First-principles data

[r2SCAN+U+rVV10] CdCl2-type nickel(II) chloride: shortest Ni–Cl distance = 2.40 angstrom
[r2SCAN+U+rVV10] Bi2NiF8 (C2/m) (remark: has imaginary modes; without LO-TO splitting): top zone-centre optical mode = 433 1/cm
[r2SCAN + SOC] Sc2VO4(AsO4) (I-4m2), electrons: (S²σ/τ)_max at T = 300 K = 5.4 ×10¹⁰ W/(m K² s), (S²σ/τ)_max at T = 600 K = 12 ×10¹⁰ W/(m K² s), (S²σ/τ)_max at T = 900 K = 17 ×10¹⁰ W/(m K² s)
[r²SCAN] Lu₃CuO₆ (No. 2), at 600 K: median phonon mean free path for heat conduction = 37 nm, median speed of heat-carrying phonons = 2.7 km s⁻¹, median lifetime of heat-carrying phonons = 13 ps
[r2SCAN+rVV10 and r2SCAN] defect chalcopyrite mercury gallium selenide: elastic modulus c11 = 59.0 GPa, elastic modulus c12 = 27.4 GPa, elastic modulus c13 = 35.4 GPa, elastic modulus c33 = 59.4 GPa, elastic modulus c44 = 31.4 GPa, elastic modulus c66 = 27.5 GPa
[r²SCAN] Ge(TeO₃)₂ (No. 14), at 300 K: median v_g (heat carriers, lowest-κ direction) = 1.3 km s⁻¹, median heat-carrier lifetime in the least thermally conductive direction = 24 ps
[r²SCAN] SnGe2Si (I-42d), at 300 K: lattice thermal conductivity (k_L) = 29 W m-1 K-1, lattice thermal conductivity κ_pure of isotopically pure material = 33 W m-1 K-1, lattice thermal conductivity at a crystallite size of 100 nm = 8.7 W m-1 K-1, lattice contribution to the thermal diffusivity = 19 mm²/s, C_V per unit volume = 1.52 MJ/(m³ K), specific-heat-weighted anharmonic phonon linewidth in percent of frequency = 0.26
[r2SCAN+U and HSE06] Nd₂Mo₂O₇ (No. 88): vibrational frequency with the highest IR intensity = 386 1/cm, highest infrared intensity among the vibrational modes = 4745 km/mol, total infrared absorption intensity = 13424 km/mol, maximum polar LO phonon wavenumber = 655 1/cm